| formula | symmetry | system | method | remark | result |
|---|---|---|---|---|---|
| AuCu3Zn4 | P4/mmm | - | PBEsol | without LO-TO splitting | highest optical phonon frequency at Γ 213 cm-1 |
| NbMo4Pt2Al | P-4m2 | at the lattice parameters of NbMo4Pt2Cu | SOGGA11 | - | density of electronic states g(E) within roughly 0.2 eV on either side of the Fermi level 0.808 states/eV per atom |
| MgAgF3 | R-3 | - | DD-RSH-CAM | - | calculated energy gap 7.6 eV |
| ordered Mg0.25Hg0.75S0.5Te0.5 | R3m | +1% (0001) biaxial strain | r2SCAN | - | lowest zone-center optical phonon frequency (negative if imaginary) 16.99 cm-1 |
| MgCN2 | R-3m | uniaxial strain ε = -1.6% along [11-20] | HSE06 | - | calculated minimum direct band gap 5.920 eV; E_strain 1.252 meV/atom; σ (uniaxial, tension positive) -2.198 GPa |
| ordered Al2CS0.5Se0.5 | I-4 | - | vdW-DF3-opt2 | - | calculated minimum direct band gap 1.463 eV |
| TaCu2 | I4/mmm | - | PBEsol | - | room-temperature resistivity 17 μΩ cm |
| ZrMoAl6 | P4/mmm | - | BEEF-vdW | - | atomic volume 16 Å3/atom |
| ordered Hf0.5Zr1.5PtN | P3m1 | - | mBEEF | - | atomic volume 15 Å3/atom |
| TiV5C3 | R3 | - | SevenNet-0 (machine-learned potential) | doubtful: the cell is unstable against strain in DFT | elastic constant C44 58.03 GPa; ν (Hill average) 0.324; isotropic aggregate VP 6.800 km/s; polycrystalline transverse sound velocity 3.470 km/s; Debye temperature from elastic constants 515.1 K |
| Ga4Al2PSb5 | P3m1 | - | vdW-DF-cx | - | atomic volume 28 Å3/atom |
| Ta6O | C2/m | +1.2% biaxial strain in the (001) plane | HSE12s+SOC | - | calculated energy gap 0.0 eV |